| Compound | Symmetry | System | Functional | Remark | Specific surface energy [J m-2] |
|---|---|---|---|---|---|
| Sc2TiPt6Al3 | I4/mmm, no. 139 | (100)-oriented surface | r2SCAN meta-GGA | - | 1.32 |
| Sr3TiV2O9 | P-3m1, no. 164 | (10-10)-oriented surface | r2SCAN meta-GGA | - | 1.10 |
| Sc2NS | P6_3/mmc, no. 194 | (10-10)-oriented surface | r2SCAN meta-GGA | - | 1.23 |
| Na2NbSe3 | C2/m, no. 12 | (11-1)-oriented surface | r²SCAN+rVV10 | - | 0.48 |
| GeSi3C4 | P-4m2, no. 115 | (001)-oriented surface | r2SCAN meta-GGA | - | 3.20 |
| CdZnSb4 | F222, no. 22 | (100)-oriented surface | r²SCAN+rVV10 | may be polar | 0.60 |
| BaNi2P4 | Immm | (011) surface, no spin | r2SCAN meta-GGA | - | 0.88 |
| PtGe4 | Ccce, no. 68 | (010)-oriented surface | r2SCAN meta-GGA | - | 0.49 |
| Bi3Se4 | R-3m | (0001) surface | r²SCAN+D4 | - | 0.13 |
| V2Ru4ZnSn | P4/mmm, no. 123 | (111)-oriented surface | r2SCAN meta-GGA | - | 2.48 |
| Cu3TeSe2 | Imm2, no. 44 | (130)-oriented surface | DFT (PBEsol) | - | 0.44 |
| Cs5SiBiAs2 | P21/m | (100) surface | r2SCAN meta-GGA | - | 0.18 |
| Cs2WO3(TeO3) | Pnma, no. 62 | (013)-oriented surface | r2SCAN meta-GGA | - | 0.25 |
| ZnGa4ON4 | Imm2, no. 44 | (101)-oriented surface | r2SCAN meta-GGA | may be polar | 1.96 |
| LiBe3NOF8 | R3, no. 146 | (10-11)-oriented surface | r²SCAN+D3 | may be polar | 0.33 |
| TbFe6Ge4 | R-3m, no. 166 | (10-11)-oriented surface | r2SCAN meta-GGA | - | 1.41 |
| Sr2La | P4/nmm, no. 129 | (103)-oriented surface | r2SCAN meta-GGA | - | 0.47 |
| cubic indium(III) nitride | - | (111)-oriented surface | r²SCAN+rVV10 | - | 2.36 |
| HfZr2O | Pnna, no. 52 | (112)-oriented surface | r2SCAN meta-GGA | - | 1.99 |
| PbNd2S4 | I-42d, no. 122 | (100)-oriented surface | r2SCAN meta-GGA | - | 0.52 |
| wurtzite cadmium(II) sulfide | - | (21-30)-oriented surface | r²SCAN+rVV10 | - | 0.55 |
| Sr4LaPt2 | C2/c | (311) surface | r2SCAN meta-GGA | - | 0.51 |
| nitrosyl fluoride (NOF) | Pnma, no. 62 | (310)-oriented surface | r²SCAN+rVV10 | - | 0.12 |
| scandium monosulphide (ScS) | P-6m2, no. 187 | (10-10)-oriented surface | r2SCAN meta-GGA | - | 0.88 |
| HoCoSn | Pnma | (201) surface | r2SCAN meta-GGA | - | 1.36 |
| Cu2SiC2O2F6 | P-3, no. 147 | (0001)-oriented surface | r²SCAN+U+rVV10 | - | 0.04 |
| BaSr7Ga4Nb4O24 | P3m1, no. 156 | (11-21)-oriented surface | r2SCAN meta-GGA | - | 1.27 |
| LiTi5C4O2 | P-3m1, no. 164 | (0001)-oriented surface | r2SCAN meta-GGA | - | 0.97 |
| Ba4InO | Cmcm | (010) surface | r²SCAN+rVV10 | - | 0.40 |
| TaVMn2 | Fm-3m, no. 225 | (100)-oriented surface, spin-paired calculation | r2SCAN meta-GGA | - | 3.94 |
| K2Na5F | P-3m1 | (01-11) surface | r2SCAN meta-GGA | - | 0.19 |
| La2Ga3AlN6 | P1, no. 1 | (110)-oriented surface | r2SCAN meta-GGA | - | 1.26 |